Crystal  Case  Functional  Remark  IR intensity per cell with the field normal to the surface [km/mol]
α-cristobalite SiO2(101) with 2.4 OSiMe3 and 2.4 OH per nm²  band of the symmetric C-H stretch of CH3 bonded to Si (the higher in wavenumber of 2 such; 2 modes per cell) at the reacting site after the step O-H* + HfCl4 → O-HfCl3* + HCl, 1.6 nm² cell  GGA-PBEsol  not checked against measurements; one of several forms of this termination; the product may have lower forms  2.7